{"formula": "rhombohedral CdHfO3 (cadmium hafnium oxide)", "sg": "R-3, No. 148", "xc": "G0W0 with spin-orbit coupling", "theoretical band gap [eV]": 4.94}